Calculated properties

a single P adatom on W(100) was studied in r²SCAN+rVV10 (remark: the slab's magnetism may be an artefact), where its d$_{TS}$(ad–W), shortest, lowest-barrier hop equals 2.37 Å, its vertical distance above the clean surface's outermost atom at the saddle of the minimum-barrier hop equals 1.80 Å, its Bader charge at the transition state of the lowest-barrier hop equals -0.78 e and its abs(m$_{s}$) of the adatom from Hirshfeld partitioning, saddle point of the lowest-barrier hop equals 0.00 μB.